wurtzite GaN (space group P63mc), Al on Ga's site next to Zn on Ga's site, net spin 1 μB at charge 0 and 0 μB at charge -1 by r²SCAN + one-dimensional multiphonon theory with HSE06 coupling (remark: depends on the cell's size; other routes probably dominate; such values missed their lab check badly, and real capture can be far faster) -> hole trapping cross-section at 300 K, direct multiphonon mechanism, trap charge -1 before capture 7.3e-17 cm²
monoclinic HfO<sub>2</sub>, F<sub>O</sub>-Ba<sub>Hf</sub>, O site with 3 Hf ligands, mean bond length 2.08 Å, net spin moment 1 μB when the charge is +2 and 0 μB when it is +1 by DD-r²SCAN + one-dimensional multiphonon theory with HSE06 coupling (remark: the host also self-traps holes; from an extrapolated curve; such values missed their lab check badly, and real capture can be far faster) -> hole trapping cross-section at 300 K, direct multiphonon mechanism, trap charge +1 before capture 1.5e-16 cm²
sapphire (Al<sub>2</sub>O<sub>3</sub>), H<sub>i</sub>-F<sub>O</sub>, total magnetic moment 1 μB for q = +1 and 0 μB for q = 0 by HSE06 + one-dimensional multiphonon theory (remark: one charge is never the lowest (negative U); one vibration describes it poorly; such values missed their lab check badly, and real capture can be far faster) -> hole trapping cross-section at 300 K, direct multiphonon mechanism, trap charge 0 before capture 8e-18 cm², hole trapping cross-section at 150 K, direct multiphonon mechanism, trap charge 0 before capture 8.4e-18 cm², hole trapping cross-section at 450 K, direct multiphonon mechanism, trap charge 0 before capture 9.8e-18 cm², direct multiphonon rate coefficient for hole capture at T = 300 K into the defect with initial charge q = 0 6.4e-11 cm³/s, local Arrhenius activation energy of the cross-section for capturing a hole at charge 0, near 300 K 0.01 eV
InGaZnO<sub>4</sub> (space group P2/m, #10), V<sub>In</sub>-Si<sub>Ga</sub>, cations ordered, In site, first shell of 6 O with mean distance 2.19 Å, m<sub>tot</sub> = 1 μB at q = -1 and 0 μB at q = -2 by HISS + one-dimensional multiphonon theory with HSE06 coupling (remark: such values missed their lab check badly, and real capture can be far faster) -> direct multiphonon electron capture cross-section at 300 K, charge state -1 1e-18 cm²
rutile SnO<sub>2</sub>, Rh<sub>Sn</sub> center, total magnetic moment 1 μB for q = 0 and 0 μB for q = -1 by HSE06 + one-dimensional multiphonon theory (remark: other routes probably dominate; such values missed their lab check badly, and real capture can be far faster) -> direct multiphonon electron capture cross-section at 300 K, charge state 0 5.8e-19 cm², direct multiphonon electron capture cross-section at 150 K, charge state 0 8.7e-19 cm², direct multiphonon electron capture cross-section at 450 K, charge state 0 4.3e-19 cm², direct multiphonon electron capture coefficient at 300 K for the defect in charge state 0 1.4e-11 cm³/s, apparent activation energy for thermally activated electron capture, from σ<sub>n</sub>(T) near 300 K, capture at charge 0 -0.02 eV, hole trapping cross-section at 300 K, direct multiphonon mechanism, trap charge -1 before capture 1.8e-19 cm²
rutile TiO<sub>2</sub>, Pd<sub>Ti</sub> center, total magnetic moment 0 μB for q = 0 and 1 μB for q = -1 by r²SCAN + one-dimensional multiphonon theory with HSE06 coupling (remark: depends on the cell's size; from an extrapolated curve; such values missed their lab check badly, and real capture can be far faster) -> direct multiphonon electron capture cross-section at 300 K, charge state 0 2.5e-16 cm²
diamond cubic Si, C<sub>i</sub>-Al<sub>Si</sub>, spin state with total moment 0 μB for defect charge +1 and 1 μB for defect charge 0, metastable form of the defect at charge 0 by HSE06 + one-dimensional multiphonon theory (remark: it has rearranged away from the named sites; the same atoms are lower as another defect; from an extrapolated curve; other routes probably dominate; such values missed their lab check badly, and real capture can be far faster) -> direct multiphonon electron capture cross-section at 300 K, charge state +1 8.4e-23 cm², direct multiphonon electron capture cross-section at 150 K, charge state +1 1.1e-24 cm², direct multiphonon electron capture cross-section at 450 K, charge state +1 2.3e-21 cm², direct multiphonon electron capture coefficient at 300 K for the defect in charge state +1 1.7e-15 cm³/s, apparent activation energy for thermally activated electron capture, from σ<sub>n</sub>(T) near 300 K, capture at charge +1 0.20 eV
cubic ZnS, V<sub>S</sub> center, total magnetic moment 1 μB for q = +1 and 0 μB for q = 0 by DD-r²SCAN + one-dimensional multiphonon theory with HSE06 coupling (remark: one charge is never the lowest (negative U); one vibration describes it poorly; other routes probably dominate; such values missed their lab check badly, and real capture can be far faster) -> direct multiphonon electron capture cross-section at 300 K, charge state +1 6.3e-18 cm²
m-ZrO<sub>2</sub>, Tc<sub>Zr</sub> center, total magnetic moment 2 μB for q = +1 and 3 μB for q = 0 by HSE06 + one-dimensional multiphonon theory (remark: the host also self-traps holes; from an extrapolated curve; depends on where the coupling is taken; such values missed their lab check badly, and real capture can be far faster) -> hole trapping cross-section at 300 K, direct multiphonon mechanism, trap charge 0 before capture 7.9e-17 cm², hole trapping cross-section at 150 K, direct multiphonon mechanism, trap charge 0 before capture 5.5e-17 cm², hole trapping cross-section at 450 K, direct multiphonon mechanism, trap charge 0 before capture 1.2e-16 cm², direct multiphonon rate coefficient for hole capture at T = 300 K into the defect with initial charge q = 0 5.1e-10 cm³/s, local Arrhenius activation energy of the cross-section for capturing a hole at charge 0, near 300 K 0.02 eV
wurtzite AlN (space group P63mc), Ca on Al's site next to a vacancy of N, net spin 1 μB at charge +1 and 0 μB at charge 0 by HSE06 + one-dimensional multiphonon theory (remark: such values missed their lab check badly, and real capture can be far faster) -> hole trapping cross-section at 300 K, direct multiphonon mechanism, trap charge 0 before capture 4.9e-16 cm², hole trapping cross-section at 150 K, direct multiphonon mechanism, trap charge 0 before capture 4.7e-16 cm², hole trapping cross-section at 450 K, direct multiphonon mechanism, trap charge 0 before capture 5.7e-16 cm², direct multiphonon rate coefficient for hole capture at T = 300 K into the defect with initial charge q = 0 4.6e-09 cm³/s, local Arrhenius activation energy of the cross-section for capturing a hole at charge 0, near 300 K 0.01 eV
wurtzite ZnO (space group P6<sub>3</sub>mc, #186), Pt<sub>Zn</sub> center, spin state with total moment 0 μB for defect charge 0 and 1 μB for defect charge -1, metastable form of the defect at charge 0 by HSE06 + one-dimensional multiphonon theory (remark: such values missed their lab check badly, and real capture can be far faster) -> direct multiphonon electron capture cross-section at 300 K, charge state 0 1.5e-15 cm², direct multiphonon electron capture cross-section at 150 K, charge state 0 2.2e-16 cm², direct multiphonon electron capture cross-section at 450 K, charge state 0 3.1e-15 cm², direct multiphonon electron capture coefficient at 300 K for the defect in charge state 0 3.5e-08 cm³/s, apparent activation energy for thermally activated electron capture, from σ<sub>n</sub>(T) near 300 K, capture at charge 0 0.06 eV
bixbyite In<sub>2</sub>O<sub>3</sub>, Ag<sub>In</sub> center, In site with 6 O ligands, mean bond length 2.19 Å, net spin moment 0 μB when the charge is 0 and 1 μB when it is -1 by HISS + one-dimensional multiphonon theory with HSE06 coupling (remark: the host also self-traps holes; other routes probably dominate; such values missed their lab check badly, and real capture can be far faster) -> hole trapping cross-section at 300 K, direct multiphonon mechanism, trap charge -1 before capture 4.8e-17 cm²